First-principles data

With DD-PBE0 on HSE06 geometries, we obtain for a defect pair of substitutional Al on the Si site and substitutional B on the C site (Al_Si–B_C) in 4H-SiC (4H polytype, charge -1, spin 1/2, on the hexagonal site of Si and the quasi-cubic site of C, about Cs symmetry, nucleus: B with 3 Si at 1.91 Å and 1 Al at 2.12 Å, part of the defect and with the most spin) an isotropic ¹¹B hyperfine coupling constant of 18.1 MHz, an A_dip(¹¹B) (A∥ = A_iso + 2A_dip) of 30.2 MHz, a boron-11 quadrupole coupling constant (QCC) of 2.20 MHz and a spin-up minus spin-down electron count in the atom's Voronoi cell of 0.454 electrons. Calculations on a defect pair of substitutional C on the B site and an interstitial H atom (C_B–H_i) in cubic BN (F-43m) (charge +1, spin 1/2, about C3v symmetry, nucleus: B with 4 N at 1.53 to 1.57 Å, 2.3 Å from the atom with the most spin, mean of 3 alike) with PBEsol on HSE06 geometries yield an isotropic ¹¹B hyperfine coupling constant of 18.3 MHz, an A_dip(¹¹B) (A∥ = A_iso + 2A_dip) of 2.26 MHz, a boron-11 quadrupole coupling constant (QCC) of 0.61 MHz and a spin-up minus spin-down electron count in the atom's Voronoi cell of 0.021 electrons. With HSE06, we obtain for a defect pair of substitutional B on the Mg site and substitutional Li on the Mg site (B_Mg–Li_Mg) in MgO (charge +1, spin 1/2, about Cs symmetry, nucleus: B with 3 O at 1.39 to 1.42 Å, 2 Mg at 2.41 Å and 1 Li at 2.44 Å, part of the defect, 2.79 Å from the atom with the most spin) (remark: HSE06, which gave the structure, may spread the hole too far; in a test radical the isotropic part was over 25% off the all-electron value) an isotropic ¹¹B hyperfine coupling constant of -0.10 MHz and an A_dip(¹¹B) (A∥ = A_iso + 2A_dip) of 0.89 MHz.